Computed values

Within PET-OMat-S (machine-learned potential), MgGa2Se4 (magnesium gallium selenide) (space group P-42m, No. 111) is found to have a volume of 26.2 Å³/atom.